CaINSr (space group R-3m), (11-20) face, film thickness 7.7 Å / HSE06 hybrid DFT / mean nearest-neighbor separation 2.564 angstrom / film thickness (nucleus to nucleus) 7.895 angstrom / shortest nearest-neighbor distance 2.253 angstrom
HfMoSi4 (space group P4/mmm), (110) face, film thickness 6.8 Å / r2SCAN meta-GGA / mean nearest-neighbor separation 2.586 angstrom / film thickness (nucleus to nucleus) 4.639 angstrom / shortest nearest-neighbor distance 2.505 angstrom
M-type gadolinium tantalate (space group C2/c), (110) face, film thickness 4.8 Å / DFT (PBEsol) / mean nearest-neighbor separation 1.963 angstrom / film thickness (nucleus to nucleus) 3.691 angstrom / shortest nearest-neighbor distance 1.858 angstrom
CuNbSn (space group Pnma), (001) face, film thickness 11.8 Å / r2SCAN meta-GGA / mean nearest-neighbor separation 2.607 angstrom / film thickness (nucleus to nucleus) 9.893 angstrom / shortest nearest-neighbor distance 2.497 angstrom
AsCuGeZr (space group P4/nmm), (100) face, film thickness 7.4 Å / r2SCAN meta-GGA / mean nearest-neighbor separation 2.512 angstrom / film thickness (nucleus to nucleus) 6.008 angstrom / shortest nearest-neighbor distance 2.361 angstrom
Ni6Ti7 (space group R-3m), (10-11) face, film thickness 4.1 Å / r2SCAN meta-GGA / mean nearest-neighbor separation 2.436 angstrom / film thickness (nucleus to nucleus) 3.407 angstrom / shortest nearest-neighbor distance 2.337 angstrom
RbCaBrI2 (space group P21/m), (010) surface, 4.6 Å film / HSE06 hybrid DFT / mean nearest-neighbor separation 2.951 angstrom / film thickness (nucleus to nucleus) 4.184 angstrom / shortest nearest-neighbor distance 2.709 angstrom
Al2CuNi (space group Fm-3m), (110) face, film thickness 6.2 Å / r2SCAN meta-GGA / mean nearest-neighbor separation 2.483 angstrom / film thickness (nucleus to nucleus) 4.262 angstrom / shortest nearest-neighbor distance 2.428 angstrom
Ti4Ru5Ga (space group P4/mmm), (110) surface, 6.5 Å film / r2SCAN meta-GGA / mean nearest-neighbor separation 2.564 angstrom / film thickness (nucleus to nucleus) 4.742 angstrom / shortest nearest-neighbor distance 2.509 angstrom
Ag6CaSr2 (space group P6/mmm), (10-10) face, film thickness 14.1 Å / r2SCAN meta-GGA / mean nearest-neighbor separation 2.916 angstrom / film thickness (nucleus to nucleus) 11.82 angstrom / shortest nearest-neighbor distance 2.712 angstrom
V5Cr (space group Cmmm), (100) surface, 6.2 Å film / r2SCAN meta-GGA / mean nearest-neighbor separation 2.468 angstrom / film thickness (nucleus to nucleus) 4.006 angstrom / shortest nearest-neighbor distance 2.413 angstrom
As4GeSnZn2 (space group I-4), (100) face, film thickness 5.7 Å / HSE06 hybrid DFT / mean nearest-neighbor separation 2.438 angstrom / film thickness (nucleus to nucleus) 6.030 angstrom / shortest nearest-neighbor distance 2.399 angstrom
OsP4Ru (space group P2/m), (110) face, film thickness 10.1 Å / r2SCAN meta-GGA / mean nearest-neighbor separation 2.255 angstrom / film thickness (nucleus to nucleus) 8.241 angstrom / shortest nearest-neighbor distance 2.222 angstrom
Co4Pt2Cu (space group R-3m), (11-20) surface, 5.2 Å film / DFT (PBEsol) / mean nearest-neighbor separation 2.385 angstrom / film thickness (nucleus to nucleus) 4.051 angstrom / shortest nearest-neighbor distance 2.297 angstrom
Ca3SnSe4, (110) film, about 12 Å thick ({100} on the underlying cubic axes), with Zn for the outermost Ca / DFT (PBEsol) / mean nearest-neighbor separation 2.602 angstrom / vertical distance between the top and bottom atoms 8.893 angstrom / minimum distance d_min from a substitution site to any atom in the rest of the slab 2.448 angstrom
InScTe3 (space group Cmc21), ultrathin sheet, 2-layer stack / r2SCAN+rVV10 / mean nearest-neighbor separation 2.806 angstrom / vertical distance between the top and bottom atoms 19.26 angstrom / mean spacing of neighbouring layers 10.92 angstrom
S3Sn2Te (space group C2/m), ultrathin sheet, 1L / HSE06+D3 / mean nearest-neighbor separation 2.619 angstrom / vertical distance between the top and bottom atoms 3.706 angstrom / lattice parameter a 7.506 angstrom / cell length b 13.01 angstrom
Si3Yb5 (space group P63/mcm), (10-11) face, film thickness 7.1 Å / r2SCAN meta-GGA (remark: doubtful: the cell's symmetry or starting geometry may have kept it from a lower structure) / mean nearest-neighbor separation 2.888 angstrom / film thickness (nucleus to nucleus) 6.472 angstrom / shortest nearest-neighbor distance 2.789 angstrom
CaRh2GaSi (space group P4/nmm), (100) surface, 4.1 Å film / r2SCAN meta-GGA / mean nearest-neighbor separation 2.462 angstrom / film thickness (nucleus to nucleus) 1.987 angstrom / shortest nearest-neighbor distance 2.305 angstrom
SnZr3 (space group Cmcm), (001) face, film thickness 5.1 Å / r2SCAN meta-GGA / mean nearest-neighbor separation 2.959 angstrom / film thickness (nucleus to nucleus) 3.090 angstrom / shortest nearest-neighbor distance 2.908 angstrom
As6Sc5Ti (space group C2/m), (010) face, film thickness 5.7 Å / r2SCAN meta-GGA / mean nearest-neighbor separation 2.658 angstrom / film thickness (nucleus to nucleus) 3.972 angstrom / shortest nearest-neighbor distance 2.605 angstrom
CoPdPtV (space group I-4m2), (100) face, film thickness 5.6 Å / DFT (PBEsol) (remark: doubtful) / mean nearest-neighbor separation 2.574 angstrom / film thickness (nucleus to nucleus) 3.859 angstrom / shortest nearest-neighbor distance 2.539 angstrom
Bi2InSbTe6 (space group Imm2), (010) face, film thickness 12.7 Å / DFT (PBEsol) / mean nearest-neighbor separation 2.943 angstrom / shortest nearest-neighbor distance 2.779 angstrom
Ag2GeK2S4 (space group Fddd), (001) face, film thickness 15.5 Å / HSE06 hybrid DFT / mean nearest-neighbor separation 2.499 angstrom / film thickness (nucleus to nucleus) 13.34 angstrom / shortest nearest-neighbor distance 2.221 angstrom
PdSn (space group P63/mmc), (10-10) face, film thickness 7.1 Å / r2SCAN meta-GGA / mean nearest-neighbor separation 2.666 angstrom / film thickness (nucleus to nucleus) 5.473 angstrom / shortest nearest-neighbor distance 2.658 angstrom
Ga4AlSb5 (space group I-4m2), (100) surface, 4.3 Å film / HSE06 hybrid DFT / mean nearest-neighbor separation 2.610 angstrom / film thickness (nucleus to nucleus) 3.186 angstrom / shortest nearest-neighbor distance 2.607 angstrom
Cr2MnV (space group F-43m), (110) face, film thickness 4.0 Å / r2SCAN meta-GGA (remark: doubtful) / mean nearest-neighbor separation 2.548 angstrom / film thickness (nucleus to nucleus) 2.276 angstrom
Sc6BiSe3 (space group P21/m), (010) surface, 7.7 Å film / r2SCAN meta-GGA / mean nearest-neighbor separation 2.728 angstrom / film thickness (nucleus to nucleus) 6.627 angstrom / shortest nearest-neighbor distance 2.590 angstrom
InRhZnZr (space group F-43m), (110) face, film thickness 9.1 Å / r2SCAN meta-GGA / mean nearest-neighbor separation 2.693 angstrom / film thickness (nucleus to nucleus) 8.183 angstrom / shortest nearest-neighbor distance 2.664 angstrom
LaZn5Ga2 (space group Immm), (100) surface, 10.1 Å film / r2SCAN meta-GGA / mean nearest-neighbor separation 2.576 angstrom / film thickness (nucleus to nucleus) 8.574 angstrom / shortest nearest-neighbor distance 2.427 angstrom
PbSn2Te3 (space group Immm), (100) face, film thickness 4.5 Å / r2SCAN meta-GGA / mean nearest-neighbor separation 2.980 angstrom / film thickness (nucleus to nucleus) 2.205 angstrom / shortest nearest-neighbor distance 2.959 angstrom
CoAg2Al2 (space group R3m), (11-20) surface, 5.6 Å film / r2SCAN meta-GGA / mean nearest-neighbor separation 2.529 angstrom / film thickness (nucleus to nucleus) 4.294 angstrom / shortest nearest-neighbor distance 2.314 angstrom